With MACE-MPA-0 (machine-learned potential), we obtain for TaNb2SbO10 (P4mm) a volume of 19 Å³/atom.